DFT results

Task: estimate the DFT-HSE06 result for the complex formed by W replacing Hf and an O vacancy defect (W(Hf)–Vac(O)) in ordered Hf0.5Zr0.5O2 in Pc (polar orthorhombic phase, Hf and Zr in alternate (001) planes, charge +1, spin 1/2, on the O site with 2 Hf and 2 Zr at a mean 2.19 Å, about C1 symmetry, nucleus: O with 1 W at 1.94 Å, 1 Hf at 2.19 Å and 1 Zr at 2.21 Å, 1.94 Å from the atom with the most spin).
Answer: oxygen-17 hyperfine interaction tensor eigenvalue closest to zero 5.90 MHz, ¹⁷O HFC principal value A_ii (second largest in magnitude) 8.65 MHz, ¹⁷O principal hyperfine coupling constant (largest in magnitude) -15.0 MHz and core-polarisation term of the isotropic ¹⁷O HFCC 3.41 MHz

Q: What does r2SCAN+rVV10 on rev-vdW-DF2 geometries give for an ordered monolayer of the phosphonic acid C6H7O3P (R-PO(OH)2 → RPO3H* + ½ H2, R = phenyl) on bare (100)-oriented TiC surface (4.29 molecules/nm², 2 per cell) (remark: this kind of calculation missed its lab check; such changes were mostly too negative)?
A: The ΔWF upon coating is -0.48 eV.